Relaxed structures from a DFT study of interstitial O near the interface of SiO2 on Si0.5Ge0.5(001) strained to Si

They can include metastable forms and reference structures, such as a clean host or a free molecule. Learned potentials proposed many of the starting structures, and made any amorphous part.

A periodic cell (Ge44H6O70Si89), relaxed in r2SCAN:
209
Lattice="10.8886 0 0 0 10.8886 0 0.5626 0.159 30.5215" pbc="T T T"
O 2.873 8.208 0.127
O 8.359 2.717 0.362
Si 1.697 7.094 0.412
Si 4.426 4.151 0.494
Si 1.289 1.217 0.593
Si 9.125 9.107 0.634
Si 3.947 9.368 0.567
Si 7.491 7.331 0.685
Si 7.3 1.548 0.751
Si 9.416 3.884 0.803
Si 2.825 5.421 1.782
Ge 0.122 8.21 1.874
Ge 5.631 8.246 1.892
Si 2.795 0.021 1.963
Ge 5.682 2.801 2.015
Si 8.248 5.52 2.033
Ge 0.133 2.678 2.071
Si 8.318 10.813 2.102
Ge 4.197 6.79 3.234
Ge 4.199 1.4 3.326
Si 1.547 4.112 3.311
Si 1.472 9.546 3.338
Si 6.963 4.163 3.446
Ge 9.703 6.817 3.388
Si 6.891 9.56 3.441
Ge 9.655 1.318 3.473
Si 2.867 8.194 4.712
Si 2.872 2.792 4.763
Si 8.315 2.778 4.827
Ge 0.178 5.412 4.803
Ge 5.524 5.471 4.819
Si 8.308 8.21 4.788
Ge 5.532 10.912 4.836
Ge 0.145 10.822 4.878
Ge 1.538 1.394 6.185
Ge 6.959 1.405 6.214
Si 4.173 4.113 6.211
Si 9.662 4.094 6.213
Ge 1.559 6.831 6.178
Ge 6.964 6.84 6.199
Si 4.151 9.532 6.182
Si 9.608 9.522 6.242
Ge 0.146 2.759 7.646
Ge 5.579 2.798 7.636
Si 8.302 5.43 7.608
Si 2.855 5.45 7.641
Ge 0.148 8.194 7.623
Ge 5.564 8.234 7.624
Si 2.84 10.878 7.615
Si 8.284 10.893 7.642
Ge 4.175 1.391 9
Si 1.531 4.104 9.038
Si 6.977 4.12 9.041
Ge 9.64 6.801 9.015
Si 1.506 9.554 9.029
Si 6.938 9.572 9.04
Ge 9.624 1.38 9.058
Ge 4.192 6.836 9.051
Si 2.877 2.773 10.448
Si 8.29 8.198 10.399
Ge 5.545 10.924 10.448
Si 8.291 2.784 10.478
Ge 5.598 5.447 10.472
Ge 11.023 5.416 10.454
Si 2.843 8.237 10.458
Ge 11.02 10.871 10.475
Si 9.59 9.512 11.819
Ge 1.551 1.387 11.855
Ge 6.902 1.434 11.883
Si 4.211 4.104 11.866
Si 9.649 4.101 11.882
Ge 1.528 6.811 11.852
Ge 6.995 6.846 11.872
Si 4.159 9.606 11.855
Ge 10.95 8.152 13.231
Ge 5.574 8.281 13.212
Si 8.215 10.837 13.186
Ge 11.055 2.758 13.272
Si 2.901 5.446 13.268
Si 8.331 5.449 13.3
Si 2.856 10.922 13.335
Ge 5.546 2.828 13.389
Ge 9.595 1.282 14.52
Ge 4.255 6.889 14.637
Si 1.452 9.484 14.577
Si 1.575 4.107 14.662
Si 6.907 9.574 14.685
Ge 4.156 1.428 14.841
Si 7.005 4.186 14.757
Ge 9.627 6.813 14.779
Si 10.919 10.752 15.894
Si 8.364 2.696 15.983
Si 2.801 8.211 15.994
Ge 11.118 5.416 16.109
Ge 5.805 5.755 16.135
Si 8.242 8.262 16.104
Si 2.993 3.024 16.243
Ge 5.61 10.923 16.196
O 1.046 0.913 16.629
Si 10.066 3.641 17.27
Si 7.306 1.206 17.448
Si 4.219 4.633 17.363
Si 1.817 6.621 17.416
Si 3.983 9.642 17.394
Si 9.422 9.773 17.395
O 2.272 2.688 17.728
Si 0.778 2.026 17.785
Ge 6.933 7.212 17.806
O 3.055 5.667 17.907
O 8.403 10.963 17.915
H 3.052 10.61 18.038
O 5.019 3.996 18.615
H 9.616 4.059 18.606
O 6.808 2.049 18.743
O 1.098 7.247 18.724
O 9.989 8.985 18.708
Si 5.343 8.599 18.942
O 11.189 1.256 19.115
Si 6.312 3.445 19.412
O 7.539 4.516 19.418
O 9.591 6.442 19.459
Si 10.631 7.699 19.484
Si 8.014 6.058 19.695
O 5.976 9.869 19.775
O 4.735 7.555 20.043
Si 10.906 1.238 20.722
O 5.816 3.177 20.895
O 11.037 8.155 20.967
O 9.32 1.155 21.084
O 4.707 0.832 21.288
O 0.643 2.605 21.275
O 7.745 6.382 21.255
Si 5.66 10.425 21.29
O 0.71 10.77 21.286
O 3.239 2.944 21.549
Si 4.531 7.685 21.666
Si 4.722 2.377 21.784
O 7.059 10.845 21.948
O 1.559 4.927 22.023
O 3.022 7.215 21.979
O 4.859 9.232 22.046
Si 10.961 9.435 21.971
Si 1.79 3.315 22.176
O 9.388 9.709 22.245
Si 8.61 0.242 22.254
O 5.534 6.739 22.475
Si 7.031 6.191 22.729
Si 2.359 6.042 22.892
O 6.972 4.63 23.15
O 5.251 2.564 23.286
O 0.863 9.14 23.329
O 3.531 5.231 23.638
O 8.782 0.963 23.671
O 1.767 2.745 23.677
O 7.736 7.078 23.862
O 1.435 6.697 24.021
Si 6.227 3.56 24.132
H 1.085 2.909 24.338
Si 0.719 8.049 24.529
O 10.08 7.697 24.749
O 7.253 2.652 24.942
Si 8.094 1.292 25.117
O 5.337 4.356 25.211
Si 3.938 5.148 25.198
Si 8.601 7.31 25.242
O 7.027 10.979 25.444
O 4.166 6.645 25.757
O 1.407 8.615 25.858
O 2.756 4.415 25.994
O 8.089 8.646 26.021
O 9.59 3.861 26.129
O 8.516 6.062 26.191
O 5.512 8.869 26.214
O 9.203 1.388 26.26
Si 6.917 9.668 26.378
H 2.888 10.575 26.454
O 0.845 2.635 26.606
Si 4.671 7.663 26.899
Si 2.233 9.388 27.013
Si 10.118 2.506 27.126
Si 2.071 3.503 27.134
Si 9.147 4.929 27.317
O 3.373 8.357 27.591
O 3.237 2.525 27.72
O 5.324 4.176 27.878
O 6.989 10.174 27.937
O 10.36 5.971 27.956
O 5.581 6.823 27.965
O 5.524 1.499 28.236
O 1.236 9.835 28.212
O 10.545 1.177 28.288
O 7.749 5.147 28.302
Si 4.635 2.831 28.43
O 9.657 3.534 28.35
O 1.699 4.489 28.375
Si 6.202 5.408 28.491
Si 6.241 0.256 28.959
Si 0.617 5.52 28.969
Si 11.062 10.774 29.003
O 1.534 6.774 29.573
O 9.902 9.747 29.615
H 7.777 7.183 29.789
O 5.133 10.278 29.798
O 7.302 0.887 30.01
O 4.429 3.128 30.041
H 2.432 2.191 30.051
O 5.851 5.369 30.132
O 10.893 4.929 30.361
O 0.887 0.249 30.464

A periodic cell (Ge44H6O70Si89, charge -2), relaxed in r2SCAN:
209
Lattice="10.8886 0 0 0 10.8886 0 0.5626 0.159 30.5215" pbc="T T T"
O 2.888 8.193 0.115
O 8.383 2.703 0.361
Si 1.704 7.088 0.445
Si 4.438 4.151 0.529
Si 1.299 1.24 0.643
Si 3.947 9.357 0.594
Si 7.509 7.35 0.72
Si 9.145 9.122 0.674
Si 7.304 1.557 0.788
Si 9.414 3.878 0.847
Si 2.823 5.415 1.769
Ge 0.141 8.212 1.872
Ge 5.634 8.254 1.9
Si 2.797 0.013 1.97
Ge 5.703 2.814 2.024
Si 8.252 5.52 2.04
Ge 0.12 2.684 2.103
Si 8.308 10.82 2.103
Ge 4.198 6.784 3.247
Ge 4.205 1.405 3.331
Si 1.556 4.113 3.329
Ge 9.712 6.819 3.395
Si 1.472 9.548 3.368
Ge 9.647 1.306 3.507
Si 6.97 4.174 3.481
Si 6.892 9.566 3.457
Si 2.87 8.193 4.695
Ge 5.53 0.025 4.835
Si 2.882 2.794 4.755
Si 8.321 2.783 4.821
Ge 0.18 5.414 4.801
Ge 5.517 5.463 4.82
Si 8.314 8.214 4.776
Ge 0.145 10.825 4.883
Ge 1.544 1.401 6.189
Ge 6.961 1.414 6.217
Si 4.171 4.11 6.225
Si 9.665 4.093 6.221
Ge 1.564 6.838 6.179
Ge 6.966 6.845 6.195
Si 4.148 9.53 6.183
Si 9.608 9.52 6.249
Ge 0.153 2.765 7.636
Ge 5.581 2.799 7.629
Si 2.85 5.449 7.629
Si 8.296 5.43 7.593
Ge 0.146 8.196 7.612
Ge 5.571 8.239 7.609
Si 2.836 10.878 7.599
Si 8.281 10.892 7.627
Ge 4.174 1.387 8.994
Ge 9.624 1.38 9.047
Si 1.53 4.108 9.04
Si 6.977 4.122 9.039
Ge 4.194 6.838 9.04
Ge 9.64 6.798 9.008
Si 1.504 9.556 9.025
Si 6.938 9.576 9.037
Si 2.878 2.774 10.43
Ge 11.017 5.414 10.442
Si 2.845 8.239 10.437
Si 8.292 8.2 10.381
Ge 5.542 10.922 10.436
Si 8.294 2.784 10.459
Ge 5.594 5.447 10.455
Ge 11.015 10.871 10.46
Ge 1.549 1.389 11.842
Ge 1.525 6.815 11.837
Si 9.587 9.513 11.809
Si 4.156 9.605 11.846
Ge 6.903 1.433 11.87
Si 4.209 4.104 11.856
Si 9.645 4.1 11.875
Ge 6.994 6.848 11.857
Si 2.896 5.446 13.248
Ge 10.949 8.155 13.214
Ge 5.573 8.282 13.192
Si 8.212 10.838 13.173
Ge 11.054 2.76 13.254
Si 8.325 5.449 13.282
Si 2.851 10.922 13.317
Ge 5.545 2.828 13.37
Ge 9.597 1.281 14.509
Si 1.571 4.109 14.647
Ge 4.252 6.889 14.618
Si 1.446 9.487 14.567
Si 7.002 4.184 14.741
Si 6.901 9.574 14.672
Ge 4.153 1.428 14.826
Ge 9.622 6.815 14.76
Si 10.914 10.751 15.884
Si 8.359 2.694 15.966
Si 2.798 8.21 15.976
Ge 11.111 5.418 16.09
Ge 5.797 5.75 16.117
Si 8.234 8.258 16.089
Si 2.987 3.023 16.222
Ge 5.604 10.923 16.182
O 1.039 0.896 16.65
Si 10.06 3.642 17.251
Si 4.211 4.632 17.342
Si 7.301 1.205 17.431
Si 1.811 6.618 17.393
Si 3.978 9.637 17.38
Si 9.412 9.77 17.376
O 2.268 2.693 17.715
Si 0.773 2.035 17.776
Ge 6.922 7.209 17.793
O 3.049 5.665 17.897
O 8.398 10.962 17.911
H 3.051 10.6 18.037
O 5.008 3.996 18.603
H 9.609 4.057 18.589
O 6.804 2.048 18.733
O 1.092 7.243 18.709
O 9.981 8.986 18.698
Si 5.331 8.591 18.928
O 11.191 1.293 19.128
Si 6.301 3.443 19.397
O 7.527 4.515 19.424
O 9.584 6.44 19.454
Si 10.625 7.697 19.464
Si 8.002 6.062 19.682
O 5.962 9.86 19.773
O 4.723 7.551 20.04
Si 10.898 1.244 20.726
O 5.797 3.17 20.879
O 11.038 8.152 20.948
O 9.311 1.149 21.081
O 7.743 6.387 21.248
O 4.7 0.825 21.293
O 0.626 2.597 21.321
Si 5.65 10.414 21.285
O 0.702 10.767 21.272
O 3.224 2.931 21.558
Si 4.526 7.675 21.662
Si 4.714 2.374 21.78
O 7.052 10.831 21.941
O 3.019 7.2 21.984
O 4.848 9.224 22.046
Si 10.959 9.428 21.954
O 1.552 4.915 22.053
Si 8.603 0.229 22.247
Si 1.784 3.303 22.21
O 9.384 9.697 22.226
O 5.533 6.733 22.469
Si 7.035 6.193 22.724
Si 2.355 6.038 22.912
O 6.977 4.629 23.137
O 5.249 2.571 23.277
O 0.868 9.14 23.309
O 8.775 0.94 23.666
O 1.78 2.727 23.706
O 3.528 5.229 23.656
O 7.735 7.08 23.858
O 1.426 6.706 24.026
Si 6.234 3.561 24.125
H 1.141 2.901 24.408
Si 0.715 8.066 24.527
O 10.069 7.736 24.729
O 7.255 2.639 24.919
Si 8.097 1.281 25.118
O 5.351 4.361 25.203
Si 3.95 5.15 25.216
Si 8.602 7.315 25.246
O 7.027 10.973 25.451
O 4.184 6.653 25.75
O 1.409 8.641 25.844
O 2.776 4.416 26.015
O 8.077 8.643 26.025
O 9.604 3.852 26.099
O 9.215 1.382 26.242
O 8.549 6.058 26.173
O 5.508 8.876 26.239
Si 6.915 9.672 26.407
H 2.9 10.571 26.477
O 0.863 2.648 26.596
Si 4.672 7.659 26.917
Si 2.228 9.39 27.03
Si 10.124 2.513 27.116
Si 2.08 3.507 27.161
Si 9.166 4.902 27.312
O 3.357 8.338 27.586
O 3.244 2.525 27.74
O 5.327 4.166 27.878
O 10.374 5.952 27.953
O 5.579 6.81 27.968
O 6.997 10.184 27.954
O 5.52 1.484 28.236
O 1.223 9.83 28.213
O 10.562 1.173 28.256
O 9.649 3.524 28.34
O 7.749 5.145 28.268
O 1.704 4.494 28.39
Si 4.645 2.824 28.455
Si 6.208 5.394 28.505
Si 6.242 0.259 28.994
Si 0.614 5.518 29
Si 11.065 10.791 29.02
O 1.525 6.772 29.599
O 9.912 9.776 29.645
H 7.789 7.204 29.822
O 5.135 10.268 29.812
O 7.294 0.908 30.028
H 2.452 2.247 30.132
O 4.462 3.12 30.057
O 5.863 5.357 30.134
O 0.919 0.288 30.447
O 10.881 4.906 30.369

A periodic cell (Ge44H6O70Si89), relaxed in r2SCAN:
209
Lattice="10.8886 0 0 0 10.8886 0 0.5626 0.159 30.5215" pbc="T T T"
O 2.871 8.158 0.185
O 8.33 2.711 0.301
Si 4.403 4.159 0.561
Si 1.701 7.07 0.605
Si 3.907 9.353 0.611
Si 7.283 1.533 0.774
Si 9.425 3.803 0.837
Si 7.508 7.32 0.823
Si 9.201 9.016 0.883
Si 2.832 5.381 1.847
Ge 0.179 2.489 2.041
Ge 5.699 2.792 2.021
Ge 5.607 8.233 1.983
Si 8.308 5.475 2.096
Ge 0.179 8.154 2.081
Si 8.293 10.806 2.118
Si 2.887 10.807 2.165
Si 1.562 4.004 3.307
Ge 4.2 6.747 3.317
Ge 4.256 1.389 3.396
Ge 9.654 1.248 3.519
Si 6.992 4.117 3.491
Ge 9.728 6.74 3.515
Si 1.495 9.526 3.497
Si 6.903 9.537 3.499
Si 2.896 2.749 4.806
Si 8.342 2.74 4.849
Ge 0.208 5.295 4.843
Si 2.907 8.139 4.796
Si 8.322 8.179 4.839
Ge 5.557 5.428 4.852
Ge 5.572 10.866 4.917
Ge 0.144 10.812 4.962
Ge 1.558 1.374 6.244
Ge 1.572 6.761 6.218
Ge 6.976 6.812 6.242
Si 4.17 9.497 6.247
Ge 6.994 1.384 6.269
Si 9.676 4.032 6.269
Si 4.194 4.082 6.251
Si 9.618 9.482 6.304
Si 8.317 5.396 7.627
Ge 0.163 8.142 7.645
Si 2.851 10.847 7.649
Ge 0.165 2.726 7.695
Ge 5.598 2.77 7.663
Si 2.882 5.408 7.676
Ge 5.592 8.199 7.668
Si 8.304 10.858 7.683
Ge 4.19 1.36 9.025
Ge 9.652 6.762 9.042
Ge 9.644 1.344 9.098
Si 1.549 4.076 9.076
Si 6.993 4.097 9.067
Ge 4.207 6.806 9.083
Si 1.518 9.515 9.054
Si 6.954 9.548 9.078
Si 8.309 8.168 10.412
Si 2.896 2.745 10.463
Si 8.309 2.76 10.49
Ge 5.618 5.422 10.489
Ge 11.037 5.386 10.471
Si 2.859 8.21 10.472
Ge 11.039 10.835 10.494
Ge 5.555 10.898 10.465
Si 9.601 9.486 11.829
Ge 1.567 1.362 11.87
Ge 6.911 1.417 11.886
Si 4.226 4.08 11.877
Si 9.663 4.077 11.899
Ge 1.541 6.786 11.86
Ge 7.012 6.825 11.887
Si 4.171 9.581 11.87
Ge 10.961 8.126 13.221
Ge 5.59 8.261 13.213
Si 8.218 10.818 13.175
Ge 11.071 2.737 13.277
Si 2.914 5.423 13.265
Si 8.347 5.429 13.306
Si 2.871 10.901 13.338
Ge 5.566 2.812 13.388
Ge 9.591 1.266 14.505
Ge 4.27 6.864 14.628
Si 1.457 9.458 14.56
Si 1.591 4.092 14.664
Si 6.918 9.564 14.68
Ge 4.174 1.417 14.832
Si 7.019 4.17 14.759
Ge 9.644 6.8 14.774
Si 10.936 10.749 15.857
Si 8.378 2.683 15.978
Si 2.806 8.185 15.964
Ge 11.133 5.41 16.1
Ge 5.822 5.742 16.128
Si 8.276 8.27 16.083
Si 3.021 3.012 16.231
Ge 5.622 10.917 16.184
O 1.083 0.949 16.509
Si 10.086 3.636 17.253
Si 3.973 9.631 17.344
Si 7.315 1.198 17.442
Si 4.237 4.624 17.36
Si 1.835 6.608 17.402
Si 9.45 9.79 17.378
Si 0.8 2.016 17.706
O 2.3 2.661 17.714
Ge 6.957 7.221 17.77
O 3.071 5.656 17.902
O 8.408 10.952 17.909
H 3.044 10.586 18.01
O 5.034 3.991 18.62
H 9.655 4.029 18.604
O 6.825 2.046 18.741
O 1.123 7.251 18.708
O 10.007 8.99 18.688
Si 5.346 8.603 18.873
O 11.159 1.162 18.968
Si 6.342 3.451 19.398
O 7.566 4.526 19.384
O 9.616 6.454 19.456
Si 10.656 7.709 19.459
Si 8.034 6.071 19.649
O 5.946 9.909 19.677
O 4.765 7.574 20.005
Si 10.955 1.292 20.581
O 5.873 3.203 20.897
O 11.07 8.201 20.932
O 9.38 1.243 21.008
O 0.749 2.687 20.955
O 4.723 0.872 21.25
O 7.738 6.398 21.21
Si 5.677 10.47 21.191
O 0.763 10.844 21.196
O 3.28 3.002 21.523
Si 4.55 7.741 21.616
Si 4.742 2.415 21.753
O 1.634 5.026 21.762
O 7.107 10.881 21.781
O 3.03 7.333 21.941
Si 11.011 9.52 21.88
Si 1.773 3.398 22.018
O 4.922 9.277 21.994
Si 8.636 0.314 22.13
O 9.443 9.799 22.178
O 5.523 6.771 22.444
Si 2.33 6.099 22.742
Si 7.019 6.224 22.667
O 6.973 4.687 23.158
O 0.922 9.241 23.244
O 5.278 2.579 23.268
O 1.489 2.954 23.5
O 8.681 1.022 23.561
O 3.489 5.321 23.555
O 1.319 6.716 23.832
O 7.72 7.154 23.791
H 0.56 3.28 24.009
Si 6.213 3.605 24.111
Si 0.731 8.105 24.378
O 10.358 3.652 24.664
O 10.065 7.899 24.655
Si 8.107 1.359 25.03
O 7.245 2.725 24.97
Si 3.898 5.218 25.101
Si 8.609 7.448 25.108
O 5.29 4.411 25.166
O 7.107 0.146 25.494
O 4.146 6.705 25.703
O 1.46 8.574 25.728
O 2.716 4.485 25.897
O 8.646 6.127 26.023
O 8.048 8.648 26.041
O 9.338 1.57 26.057
Si 10.224 2.975 26.063
O 5.497 8.921 26.206
H 2.86 10.614 26.314
Si 6.903 9.715 26.396
O 0.826 2.68 26.73
Si 4.624 7.713 26.858
Si 2.219 9.418 26.863
Si 2.062 3.629 27.081
O 9.453 3.894 27.206
Si 9.026 5.415 27.407
O 3.33 8.425 27.54
O 3.241 2.697 27.705
O 5.469 4.162 27.921
O 5.464 6.86 27.973
O 1.131 9.88 27.988
O 6.952 10.192 27.959
O 1.656 4.732 28.214
O 10.268 6.204 28.153
O 5.428 1.48 28.28
O 7.716 5.491 28.376
Si 4.639 2.878 28.456
Si 6.122 5.502 28.566
Si 6.187 0.254 29.001
Si 0.59 5.592 29.035
Si 11.414 10.482 29.326
O 10.985 1.192 29.425
O 1.422 6.764 29.81
O 5.107 10.243 29.836
H 2.343 2.359 29.897
H 7.823 7.261 29.906
O 10.228 9.529 29.861
O 7.27 0.891 30.015
O 4.388 3.183 30.051
O 10.81 4.614 30.143
O 5.8 5.415 30.182
Si 1.335 1.51 30.509
O 1.71 10.753 30.493

A periodic cell (Ge44H6O70Si89, charge -2), relaxed in r2SCAN:
209
Lattice="10.8886 0 0 0 10.8886 0 0.5626 0.159 30.5215" pbc="T T T"
O 2.905 8.209 0.143
O 8.406 2.705 0.249
Si 4.458 4.192 0.578
Si 1.721 7.142 0.569
Si 3.979 9.376 0.602
Si 1.358 1.26 0.659
Si 7.326 1.562 0.736
Si 7.546 7.403 0.743
Si 9.191 9.161 0.71
Si 9.466 3.832 0.814
Si 2.837 5.43 1.825
Ge 5.657 8.272 1.923
Si 2.843 0.032 1.991
Ge 5.758 2.835 2.02
Si 8.328 5.536 1.987
Ge 0.172 8.279 1.958
Ge 0.134 2.661 2.13
Si 8.32 10.857 2.109
Ge 4.25 1.432 3.34
Ge 4.229 6.801 3.278
Si 1.56 4.114 3.354
Ge 9.738 6.831 3.412
Si 1.518 9.598 3.421
Ge 9.655 1.31 3.542
Si 7.039 4.194 3.461
Si 6.91 9.59 3.469
Si 2.897 8.206 4.725
Si 2.905 2.8 4.767
Si 8.342 2.798 4.842
Ge 0.192 5.419 4.825
Ge 5.565 5.464 4.815
Si 8.325 8.222 4.784
Ge 5.551 0.041 4.854
Ge 0.163 10.844 4.921
Ge 1.564 1.418 6.214
Ge 6.977 1.426 6.235
Si 4.2 4.117 6.225
Si 9.68 4.1 6.247
Ge 1.581 6.844 6.195
Ge 6.984 6.853 6.21
Si 4.169 9.541 6.206
Si 9.623 9.519 6.263
Ge 5.586 2.799 7.645
Si 2.869 5.448 7.634
Si 8.304 5.433 7.611
Ge 0.154 8.191 7.629
Ge 5.581 8.237 7.625
Si 2.844 10.878 7.618
Si 8.292 10.891 7.638
Ge 0.165 2.769 7.659
Ge 4.178 1.385 9.009
Ge 9.647 6.793 9.026
Si 1.508 9.551 9.039
Si 6.946 9.573 9.049
Ge 9.633 1.375 9.062
Si 1.544 4.109 9.052
Si 6.98 4.12 9.053
Ge 4.202 6.834 9.054
Si 2.875 2.764 10.445
Si 2.843 8.227 10.449
Si 8.291 8.19 10.394
Ge 5.54 10.912 10.444
Si 8.291 2.773 10.47
Ge 5.591 5.436 10.472
Ge 11.02 5.402 10.454
Ge 11.013 10.858 10.474
Ge 1.523 6.799 11.848
Si 9.58 9.501 11.822
Ge 1.541 1.376 11.855
Ge 6.895 1.421 11.878
Si 4.205 4.088 11.871
Si 9.643 4.085 11.884
Ge 6.992 6.836 11.87
Si 4.152 9.594 11.855
Ge 10.936 8.131 13.219
Ge 5.565 8.266 13.2
Si 8.191 10.816 13.181
Ge 11.03 2.729 13.268
Si 2.881 5.42 13.259
Si 8.317 5.428 13.291
Si 2.84 10.903 13.326
Ge 5.534 2.804 13.384
Ge 9.559 1.257 14.525
Ge 4.242 6.866 14.614
Si 1.428 9.464 14.565
Si 1.552 4.074 14.653
Si 6.886 9.554 14.689
Ge 4.139 1.401 14.84
Si 6.994 4.157 14.751
Ge 9.609 6.794 14.769
Si 10.891 10.727 15.882
Si 8.329 2.664 16
Si 2.779 8.18 15.961
Ge 11.085 5.377 16.089
Ge 5.78 5.722 16.109
Si 8.225 8.239 16.1
Si 2.955 2.981 16.235
Ge 5.581 10.894 16.205
O 1.028 0.913 16.57
Si 10.04 3.611 17.273
Si 4.188 4.598 17.326
Si 1.792 6.582 17.366
Si 3.951 9.589 17.383
Si 9.398 9.753 17.4
Si 7.264 1.178 17.48
O 2.242 2.644 17.728
Si 0.745 1.982 17.768
Ge 6.909 7.164 17.79
O 3.034 5.64 17.874
O 8.364 10.929 17.927
H 3.016 10.545 18.04
O 4.992 3.961 18.572
H 9.575 4.028 18.605
O 1.065 7.211 18.666
O 9.947 8.937 18.706
O 6.759 2.004 18.789
Si 5.306 8.536 18.93
O 11.104 1.128 19.027
Si 6.225 3.397 19.447
O 9.564 6.38 19.423
Si 10.605 7.638 19.446
O 7.464 4.463 19.488
Si 7.985 6.004 19.68
O 5.909 9.818 19.759
O 4.72 7.479 20.032
Si 10.881 1.177 20.657
O 5.614 3.151 20.89
O 11.056 8.068 20.922
O 9.304 1.075 21.063
O 0.669 2.556 21.073
O 7.759 6.376 21.241
O 0.697 10.702 21.213
O 4.678 0.757 21.328
Si 5.632 10.356 21.29
Si 4.515 7.6 21.658
Si 4.634 2.292 21.875
O 3.122 2.768 21.86
Si 10.957 9.369 21.896
O 7.054 10.749 21.899
O 1.548 4.836 22
O 3.012 7.126 21.974
O 4.849 9.144 22.043
O 9.376 9.593 22.145
Si 8.605 0.137 22.23
Si 1.579 3.189 22.306
O 5.535 6.654 22.456
Si 7.032 6.11 22.691
Si 2.339 5.929 22.868
O 7.029 4.542 23.071
O 5.349 2.45 23.309
O 0.865 9.081 23.258
O 3.552 5.166 23.609
O 8.805 0.768 23.659
O 1.084 2.742 23.704
O 7.717 6.971 23.871
O 1.421 6.63 23.997
Si 6.343 3.461 24.105
Si 0.722 8.003 24.459
H 10.818 2.378 24.564
O 10.061 7.711 24.705
O 7.424 2.615 24.893
Si 4.04 5.103 25.139
Si 8.348 1.277 25.186
O 10.063 2.104 25.241
O 5.454 4.329 25.15
Si 8.617 7.237 25.199
O 7.205 10.849 25.355
O 4.259 6.612 25.687
O 1.382 8.591 25.794
O 2.893 4.364 25.964
O 8.744 5.843 26.019
O 8.024 8.407 26.144
O 5.511 8.879 26.155
Si 6.956 9.632 26.351
H 2.858 10.559 26.386
O 8.718 1.27 26.798
O 0.848 2.832 26.826
Si 4.677 7.669 26.828
Si 10.148 2.201 26.948
Si 2.215 9.365 26.944
Si 2.146 3.627 27.176
O 9.444 3.64 27.479
Si 9.084 5.186 27.462
O 3.348 8.323 27.499
O 3.268 2.647 27.841
O 5.477 4.174 27.924
O 6.948 10.108 27.926
O 5.538 6.856 27.959
O 10.338 6.055 28.101
O 10.663 1.177 28.242
O 5.52 1.485 28.246
O 1.222 9.794 28.15
O 1.855 4.817 28.268
O 7.763 5.435 28.395
Si 4.712 2.856 28.487
Si 6.168 5.496 28.569
Si 6.268 0.24 28.95
Si 0.681 5.582 29.036
Si 11.142 10.77 29.012
O 9.977 9.808 29.678
O 1.407 6.829 29.799
H 7.798 7.33 29.84
O 5.16 10.284 29.823
O 7.333 0.881 29.992
O 4.541 3.158 30.09
H 2.51 2.333 30.204
O 10.934 4.594 30.151
O 5.829 5.452 30.183
O 1.045 0.301 30.39
